DFT results

Crystal & Symmetry & Functional & Result & expt. \\
\hline
AgBr & P63/mmc & HSE06 & theoretical least direct gap 1.96 eV; theoretical band gap with spin-orbit coupling 1.88 eV & AgBr (NaCl structure, Fm-3m): band gap 2.6 eV (298 K); AgBr (phase not stated): smallest direct gap 4.44 eV (4.2 K, exciton peak plus binding energy, optical absorption) \\
orthorhombic CuAl$_3$O$_6$ & Pna2$_1$, No. 33 & r2SCAN & theoretical least direct gap 1.06 eV & - \\
monoclinic Tl$_2$OsCOBr$_2$F$_3$ & P2$_1$/c, No. 14 & HSE06 & theoretical least direct gap 2.29 eV & - \\
PdOs2O6 & Immm & HSE06 & theoretical least direct gap 0.95 eV & - \\
CaO$_{6}$P$_{2}$Ti & P2$_{1}$ & r²SCAN+U & theoretical least direct gap 1.60 eV & - \\
tetragonal Be$_4$P$_2$S & I$\bar{4}$m2, No. 119 & HSE06 & theoretical least direct gap 2.23 eV & - \\
monoclinic AuHfTiO$_5$ & P2$_1$/c, No. 14 & r²SCAN+U & theoretical least direct gap 1.41 eV & - \\
tetragonal Pb$_3$Ti$_2$O$_7$ & I4/mmm, No. 139 & HSE06 & theoretical least direct gap 3.10 eV & - \\
monoclinic CsNa$_7$S$_{20}$ & C2/c, No. 15 & HSE06 & theoretical least direct gap 2.78 eV; density 2.15 g/cm³; energy above competing phases 7 meV/atom & - \\
La2SbO5 & P21 & r²SCAN+rVV10 & theoretical least direct gap 2.72 eV & - \\
BaYNiO4 & C2/m & HSE06 & theoretical least direct gap 2.29 eV; density 6.23 g/cm³ & - \\
Fe2SBr2 & Cmcm & r²SCAN+rVV10 & theoretical least direct gap 1.04 eV & - \\